Computed values

According to r2SCAN+rVV10, a neutral tellurium vacancy defect (Vac_Te) in AgSbTe in Pnma (Te-rich conditions) has a formation energy E_f of 1.3 eV.
At the r2SCAN+rVV10 level, a neutral cadmium vacancy defect (Vac_Cd) in MgCdTe2 in P-4m2 (Cd-rich conditions) shows a formation energy E_f of 3.3 eV.
At the r²SCAN level, a neutral Fe vacancy in Fe2Pd6Cu in Fmmm (Fe-rich) shows a formation energy E_f of 1.3 eV.
According to r²SCAN, a neutral nitrogen vacancy defect (Vac_N) in Sc2ZrN2 in Immm (N-rich conditions) has a formation energy E_f of 4.7 eV.